Simulation summary

crystal	case	functional	mean separation of the defect's carbon atom from 3 neighbouring nitrogen atoms [angstrom]
wurtzite AlN	C at the Al position, charge 0, Cs symmetry	RPBE at r2SCAN's lattice	1.488